Calculated properties

We ran DFT (r2SCAN) on P substituting for O in LaGaOS2 (space group Pbcm) (1 in 8) and found that its a-axis lattice constant is 5.757 angstrom, its lattice constant b is 11.57 angstrom, its lattice constant c is 5.780 angstrom, its mean dopant-site bond length (CN = 2) is 2.255 angstrom and its relative variation of the volume per atom is 3.606 %.
We ran DFT (r2SCAN) on Cd3Mg3S4Te2 (space group Cm) and found that its a-axis lattice constant is 15.70 angstrom, its lattice constant b is 4.259 angstrom and its lattice constant c is 10.11 angstrom.